DFT results

Within HLE16, GaKAsH (P3m1) is found to have a calculated lowest direct band-gap energy E_dir of 1.548 eV.
Within r2SCAN+rVV10, magnesium beryllium zinc oxide (MgBeZn2O4) (I-42m) is found to have a calculated lowest direct band-gap energy E_dir of 2.745 eV.